Simulation summary

## OH-terminated amorphous TiO$_{2}$ (4.1 OH nm⁻²), reaction [C6H6N]* + Ru(tmm)(CO)3 → [C6H6N]Ru(tmm)(CO)2* + CO (Ru(tmm)(CO)3 = tricarbonyl(trimethylenemethane)ruthenium) at a full inhibitor layer of aniline (bound by aniline + OH* → C6H6N* + H2O; 2.7 per nm²), lateral cell area 1.46 nm², under 10 Pa of gas
transition-state theory on r2SCAN+rVV10 results
remark: not checked against measurements; an unconfirmed saddle; one patch of a glass that a learned potential made; the separated products may be too high; with estimated vibrations
log10 of the net rate per site in s⁻¹ at 150 °C, ignoring competing reactions: -14.3
log10 of the net rate per site in s⁻¹ at 250 °C, ignoring competing reactions: -11.8
log10 of the net rate per site in s⁻¹ at 350 °C, ignoring competing reactions: -10.1

## amorphous SiO2 with 4.1 OH per nm², reaction O-H* + SiH4 → O-SiH3* + H2, 1.45 nm² cell, gas at 10 Pa
transition-state theory on ωB97M-V//r2SCAN+rVV10 results
remark: r2SCAN+rVV10 missed its lab check on sticking probabilities; one patch of a glass that a learned potential made; the slab has a lower form
log10 of the net rate per site in s⁻¹ at 150 °C, ignoring competing reactions: -15.3
log10 of the net rate per site in s⁻¹ at 250 °C, ignoring competing reactions: -12.2
log10 of the net rate per site in s⁻¹ at 350 °C, ignoring competing reactions: -10.1
log10 of the net rate per site in s⁻¹ at 450 °C, ignoring competing reactions: -8.5

## amorphous Si$_{3}$N$_{4}$ with 4.3 NH$_{2}$ and 4.3 NH per 100 Å² of surface, reaction N-H* + Ta(NMe2)5 → N-Ta(NMe2)4* + HNMe2 (Ta(NMe2)5 = pentakis(dimethylamido)tantalum), lateral cell area 1.16 nm², under 10 Pa of gas
transition-state theory on ωB97M-V//r2SCAN+rVV10 results
remark: r2SCAN+rVV10 missed its lab check on sticking probabilities; its edge-sharing tetrahedra may be unusually reactive; one patch of a glass that a learned potential made; the slab has a lower form
log10 of the net rate per site in s⁻¹ at 150 °C, ignoring competing reactions: 2.3
log10 of the net rate per site in s⁻¹ at 250 °C, ignoring competing reactions: 1.2
log10 of the net rate per site in s⁻¹ at 350 °C, ignoring competing reactions: 0.4
log10 of the net rate per site in s⁻¹ at 450 °C, ignoring competing reactions: -0.1

## bare Mo(110), reaction [C4H9S]* + Mo(NtBu)2(NMe2)2 → NMe2* + [C4H9S]Mo(NtBu)2(NMe2) (Mo(NtBu)2(NMe2)2 = bis(tert-butylimido)bis(dimethylamido)molybdenum) at a full inhibitor layer of butanethiol (bound by BuSH → C4H9S* + ½ H2; 5.9 per nm²), 1.54 nm² cell, gas at 10 Pa
transition-state theory on optB88-vdW//r2SCAN+rVV10 results
remark: not checked against measurements; a surface atom is drawn up, over an unknown barrier; an inhibitor lifts off the surface, over an unknown barrier; from a constrained structure, not a true saddle; the final products' energy is unknown; with estimated vibrations
log10 of the net rate per site in s⁻¹ at 150 °C, ignoring competing reactions: -93.6
log10 of the net rate per site in s⁻¹ at 250 °C, ignoring competing reactions: -76.9
log10 of the net rate per site in s⁻¹ at 350 °C, ignoring competing reactions: -65.6

## clean (111) facet of Cu, reaction HfCp(NMe2)3 → C11H22HfN3* + H* (by C-H scission; HfCp(NMe2)3 = (cyclopentadienyl)tris(dimethylamido)hafnium) at a full inhibitor layer of butylamine (bound by BuNH2 → C4H10N* + ½ H2; 6.1 per nm²), less one molecule per cell,, lateral cell area 1.48 nm², under 10 Pa of gas
transition-state theory on optB88-vdW//r2SCAN+rVV10 results
remark: not checked against measurements; a higher saddle may lie on the way; a product has no bond to the surface, and might desorb; a surface atom is drawn up, over an unknown barrier; an unconfirmed saddle; assumes that the H is carried off; with estimated vibrations
log10 of the net rate per site in s⁻¹ at 150 °C, ignoring competing reactions: -18.6
log10 of the net rate per site in s⁻¹ at 250 °C, ignoring competing reactions: -15.6
log10 of the net rate per site in s⁻¹ at 350 °C, ignoring competing reactions: -13.5

## bare TiN(100) slab, reaction MoOF4 → MoOF3* + F* at a full inhibitor layer of bis(dimethylamino)dimethylsilane (bound by SiMe2(NMe2)2 → SiC4H12N* + C2H6N*; 1.1 per nm²), lateral cell area 1.78 nm², under 10 Pa of gas
transition-state theory on optB88-vdW//r2SCAN+rVV10 results
remark: not checked against measurements; its electronic state is in doubt; the product can fall back, so it assumes a further step that takes 1 s; with estimated vibrations
log10 of the net rate per site in s⁻¹ at 250 °C, ignoring competing reactions: -2.8
log10 of the net rate per site in s⁻¹ at 400 °C, ignoring competing reactions: -2.1
log10 of the net rate per site in s⁻¹ at 550 °C, ignoring competing reactions: -1.7

## hydroxylated monoclinic ZrO2(-111), with 4.5 bridging OH per nm², reaction C6H6N* + H2 → aniline + H* at a full inhibitor layer of aniline (bound by aniline + OH* → C6H6N* + H2O; 2.3 per nm²), 1.33 nm² cell, gas at 10 Pa
transition-state theory on r2SCAN+rVV10 results
remark: this method missed its lab check on layers' densities and losses; with estimated vibrations
log10 of the net rate per site in s⁻¹ at 150 °C, ignoring competing reactions: -14.1
log10 of the net rate per site in s⁻¹ at 250 °C, ignoring competing reactions: -9.9
log10 of the net rate per site in s⁻¹ at 350 °C, ignoring competing reactions: -7.1
log10 of the net rate per site in s⁻¹ at 450 °C, ignoring competing reactions: -5.1

## clean (110) facet of W, reaction [C2H3O2]* + HfCpCl3 → Cl* + [C2H3O2]Hf(C5H5)Cl2* (HfCpCl3 = trichloro(cyclopentadienyl)hafnium) at a full inhibitor layer of acetic acid (bound by AcOH → C2H3O2* + ½ H2; 7.4 per nm²), lateral cell area 1.48 nm², under 10 Pa of gas
transition-state theory on optB88-vdW//r2SCAN+rVV10 results
remark: not checked against measurements; from a constrained structure, not a true saddle; the final products' energy is unknown; with estimated vibrations
log10 of the net rate per site in s⁻¹ at 150 °C, ignoring competing reactions: -50.7
log10 of the net rate per site in s⁻¹ at 250 °C, ignoring competing reactions: -41.3
log10 of the net rate per site in s⁻¹ at 350 °C, ignoring competing reactions: -34.9